1. HfZrO4 (hafnium zirconium oxide) [Pc], V_O–La_Zr center, at an O site coordinated by 1 Hf and 2 Zr (mean distance 2.11 Å), magnetic moment 1 μB in charge state 0 and 0 μB in charge state -1: r²SCAN (remark: the host also self-traps holes; such values missed their lab check) PL FWHM (0 K, hole capture, initial charge -1) 0.47 eV
2. reaction Si3H8* → SiH3SiH2* + SiH3* on Si-terminated IrSi(011) (axes b < a < c) precovered with 7.6 Si per nm², surface cell area 1.57 nm²: rev-vdW-DF2 (remark: this method missed its lab check on clean surfaces' barriers) E_a from the adsorbed reactant 0.67 eV, E_a of the reverse step, with the products adsorbed apart as the reference 1.78 eV, TS energy vs. gas-phase reactant 0.07 eV
3. Si on C's site near the interface of SiO2 on 4H-SiC(11-20), 6.8 Å into the 4H-SiC from interface 1, at a site bonded to 4 Si: TASK (remark: one site in one model; one charge is only metastable; the same calculation in HSE06 missed its lab check) +2/+1 CTL referenced to the 4H-SiC VBM -0.38 eV
4. alpha-Al2O3 [R-3c], W on Al's site, net spin 2 μB at charge -1 and 1 μB at charge -2: DD-r²SCAN (remark: one charge is never the lowest (negative U); a lower state was found; such values missed their lab check) vertical absorption energy for exciting an electron from the defect at charge -2 to the conduction band 3.50 eV, vertical emission energy for radiative capture of a hole by the defect in charge state -2 6.65 eV
5. amorphous In-Zn oxide (In:Zn = 1:3), Zn atom (bonded to 4 O; 3.95 Å from the defect) at interstitial H (charge +1; as a hydroxyl; nearest metals Zn at 2.3 Å, Zn at 2.4 Å, In at 2.6 Å, In at 2.8 Å and In at 2.9 Å): r²SCAN (remark: not checked against measurements; a learned potential made the glass; without the cell's charged background, about 0.2 eV higher per unit of positive charge; with the core hole its sign may differ) initial-state chemical shift of the Zn 1s binding energy from its mean in the defect-free film -0.15 eV, ΔE_B(Zn 1s, initial state) with respect to the same site in the defect-free cell -0.03 eV
6. zinc-blende GaAs [F-43m], As on Ga's site next to interstitial H, charge 0, spin 1/2, about C3v symmetry, nucleus: As with 1 H at 1.56 Å and 3 As at 2.52 Å, part of the defect, 2.52 Å from the atom with the most spin: PBEsol on HSE06 geometries (remark: this charge is never the stable one) ⁷⁵As NQCC -70.7 MHz, net spin within the atom's Voronoi cell 0.102 electrons
7. amorphous multicomponent oxide with In, Ga and Zn cations in a mole ratio of 1:3:2, O atom (bonded to 1 In, 1 Ga and 1 Zn; 3.41 Å from the defect) at interstitial H (charge +1; as a hydroxyl; nearest metals Ga at 2.5 Å, Ga at 2.5 Å, Ga at 3.3 Å, Zn at 3.4 Å and Ga at 3.5 Å): r²SCAN (remark: not checked against measurements; a learned potential made the glass; without the cell's charged background, about 0.2 eV higher per unit of positive charge; with the core hole its sign may differ) initial-state chemical shift of the O 1s binding energy from its mean in the defect-free film 0.31 eV, ΔE_B(O 1s, initial state) with respect to the same site in the defect-free cell 0.06 eV
8. InP (indium phosphide), Ga_P, charge +3, spin 1/2, about Cs symmetry, nucleus: P with 4 In at 2.51 to 2.58 Å, 4.52 Å from the atom with the most spin, mean of 2 alike: r²SCAN on HSE06 geometries (remark: this charge is never the stable one; the isotropic part lacks core polarization) ³¹P Fermi contact hyperfine constant 44.2 MHz, anisotropic part of the ³¹P hyperfine tensor, (A∥ − a_iso)/2 16.9 MHz
9. amorphous SiO2 with 4.1 OH per nm², C atom (in C12H33HfN4; bonded to 3 H and C; C-C 1.52 Å) of reacted Hf(NEtMe)4 (turned into C12H33HfN4 (with H from the slab, on O)), coverage 0.69 per nm²: HSE06 ΔSCF on r²SCAN+rVV10 geometries (remark: not checked against measurements; one small patch, and a learned potential made the glass; the surface is metastable, as it has a lower form; other products may be lower) ΔBE(C 1s) vs. C bonded to 3 H and 1 C in Hf(NEtMe)4(g) 0.05 eV
10. Si-O bond rupture in Si(OH)3-OH induced by OH⁻ in aqueous solution, with 4 extra explicit water molecules and 1 M etchant, via an associative route: ωB97M-V/SMD//B3LYP-D4 (remark: this method missed its lab check) gas-phase electronic contribution to ΔG‡ at 25 °C 70.7 kJ/mol, implicit solvation contribution to the free energy barrier at 25 °C -16.4 kJ/mol, zero-point energy contribution to the Gibbs free energy of activation at 25 °C -5.3 kJ/mol, thermal enthalpy component of the free energy barrier at 25 °C -0.8 kJ/mol, entropy term (-TΔS) of the free energy barrier at 25 °C 1.2 kJ/mol
11. Ba-alloyed SrTiO3 perovskite with 4 Ba on the Sr sublattice per 8 formula units, one quasi-random cell, (111) film at 0% biaxial strain, space group Cc, pseudocubic axes a ≤ b ≤ c, single domain at 0 K and fixed strain: LDA (remark: the same calculation in r2SCAN+rVV10 missed its lab check; for one orientation of the dopants; seems to include a switch that may be irreversible; the cell is polar, so this may be a frozen ferroelectric's response; omits the quantum motion that keeps real SrTiO3 non-polar) large-signal ε_r (E ⊥ film plane, ±1 MV/cm) 331, induced polarization along the film normal at E = 1 MV/cm (stiffer bias polarity) 23.17 μC cm⁻², ESD (1 MV/cm, field normal to film, stiffer sense) 4.68 J/cm³
12. one H2 molecule on free-standing graphene with a divacancy whose 4 rim atoms each carry one H: transition-state theory on r²SCAN+rVV10 (remark: not checked against measurements; rough, by a factor of ten or more; no tunnelling) log10(k/s⁻¹) for crossing the permeation barrier, per pore, from the gas at 1 bar and 25 °C -39.0, log10(A/s⁻¹) for barrier crossing through the sheet, per pore, from the gas at 1 bar and 25 °C 4.9, log10(k/s⁻¹) for crossing the permeation barrier, per pore, from the gas at 1 bar and 400 °C -13.4, log10(A/s⁻¹) for barrier crossing through the sheet, per pore, from the gas at 1 bar and 400 °C 6.1
13. single O vacancy near where noncrystalline Al2O3 meets the (001) face of SnO, 2.7 Å into the amorphous Al2O3 from interface 1, total charge 0, reaction: the O vacancy + H2 → 2 H on its cations: HSE06+D3(BJ) (remark: one path at one site in one model; not checked against measurements) relative energy of the initial state (zero: separated neutral site and H2 gas molecule) -0.13 eV, apparent reaction barrier measured from the isolated neutral site and gaseous H2 0.35 eV
14. a shorted capacitor of polar (Pca21) Hf0.5Zr0.5O2 (001) between O-ended IrO2(100) electrodes, 8 cation planes thick, ordered alloy, rutile IrO2 strained to fit the film, abrupt single-domain model, polarization counted from cubic fluorite, with 1/2 O removed and 1/2 F added for each outermost cation at its top interface: r²SCAN+rVV10 (remark: not checked against measurements; an electrode reconstructed) Δ[(φ_n,top + φ_n,bottom)/2] between polarization states (up − down) 0.58 eV, ΔE (P_up state minus P_down state) 0.35 J m⁻², top-electrode voltage at which both polarization states are equally stable (to first order) -0.52 V
15. AlH(CH3)2Cl + NiCl → AlH(CH3)Cl + Ni(CH3)Cl reaction with all species adsorbed on Al-terminated NiAl(100): optB88-vdW//rev-vdW-DF2 (remark: this method puts whole depositions too far uphill; a bond is so stretched that an adsorbate may be little more than its pieces) energy change of the surface reaction, each species adsorbed on its own -0.39 eV
16. aqueous-phase Cl2 oxidation of the Ge-H bond in the GeH(GeH3)2-H cluster model of Ge, one-step oxidation pathway at c_etchant = 1 M, model with 3 additional explicit H₂O: ωB97M-V/SMD//B3LYP-D4 (remark: this method missed its lab check; the change with temperature is unreliable; rough, as its top isn't a saddle; ωB97M-V's barriers for Ge and SiGe are far above those from measured etch rates) ΔG‡ at 80 °C (maximum rise in G from the reactants or any prior minimum) 32.5 kJ/mol, base-10 logarithm of the per-bond Eyring rate in s⁻¹ at 80 °C and an etchant concentration of 1 mol L⁻¹ 8.1
17. amorphous InGaO_x (In/Ga = 1/5), O atom (bonded to 1 In and 2 Ga at 1.83 to 2.09 Å), non-defective cell, melt-quench realization 6: r²SCAN with semicore states (remark: such values missed their lab check; a learned potential made the glass) ¹⁷O C_Q 5.28 MHz
18. normal spinel MgAl2O4, Si_Mg, atoms exchanged with reservoirs of the pure elements: rev-vdW-DF2 with HSE06 band edges (remark: not checked against measurements) formation energy ΔE_f with the Fermi level at the center of the bandgap 0.92 eV, most stable charge state with the Fermi level at midgap 2 e
19. amorphous Hf2Si2O5N2, one triplet O2 molecule, at one cell's bottleneck, in a ring of 2 Hf, 4 Si, 2 N and 4 O atoms, centred 1.84 Å from the nearest atom of the undisturbed glass, closest contact O to O 2.32 Å: rev-vdW-DF2 on r²SCAN+rVV10 geometries (remark: not checked against measurements; a learned potential made the glass; the search can miss sites where the gas takes an electron or reacts; for the intact gas, which may also react with the glass; the gas is partly an ion, which semilocal DFT favours; some of the gas's spin passes to the glass) diffusion barrier (highest point on the lowest-barrier path through the glass, relative to the lowest-energy site) 2.32 eV
20. InGaZnO4 (indium gallium zinc oxide), O PKA, layered, ordered Ga/Zn sites, lattice constants b < a < c, 2 Ga + 2 Zn neighbours, 182 atoms, T = 0 K, PKA direction [0.08 1 0.03], 40° from the nearest bond direction, impact parameter 0.6 Å on the O atom 3.2 Å along the path, single run with E_PKA = 17.2 eV: RPBE on r²SCAN geometries (remark: not checked against measurements) stored energy of the relaxed damage 5.38 eV
21. Sc2Al intermetallic [P6_3/mmc], random vacancies on the Sc sublattice, concentration 9% on the scandium sublattice, 5.9 per 100 sites overall: PBEsol (remark: many defects may have changed form on relaxing) typical nearest-neighbor distance d(Al–Al) 3.70 Å, typical interatomic distance from aluminum to the closest scandium atom 2.79 Å, typical nearest-neighbor distance d(Sc–Sc) 3.05 Å
22. amorphous In-Ga-Zn oxide (In:Ga:Zn = 10:1:1), O atom (bonded to 4 In; 3.91 Å from the defect) at an O vacancy (charge +2; the missing O was bonded to 2 In and 1 Zn; nearest metals Zn at 1.7 Å, In at 2.5 Å, In at 2.6 Å, In at 3.4 Å and In at 3.5 Å): HSE06 on r²SCAN geometries (remark: such values missed their lab check; a learned potential made the glass; the sign means little, as η is near 1) ¹⁷O C_Q 2.38 MHz
23. SiO2/Si(001), O atom (bonded to 1 C at 1.42 Å and 1 Si at 1.61 Å with an angle of 121°; bonded to the added C; 3.9 Å into the amorphous SiO2 from the interface) at an O dangling bond (backed by one Si) with added CH3 (charge 0; 4.8 Å into the amorphous SiO2 from the interface) in a stack: PBEsol ΔSCF on HSE06 geometries (remark: atoms' shifts narrowly missed their lab check; one small model of the interface) O 1s CLS vs. the same atom with the defect absent -0.08 eV, initial-state term of ΔE_B(O 1s) relative to the same atom in the defect-free model 0.20 eV, final-state component of the O 1s CLS vs. the same atom in the defect-free cell -0.28 eV
24. Ta atom inserted into amorphous TiN, initially placed in the largest voids and relaxed, averaged over sites: r²SCAN (remark: not checked against measurements; a learned potential made the glass; an estimate, as the glass settled further at some sites) solution energy referenced to bulk Ta 0.12 eV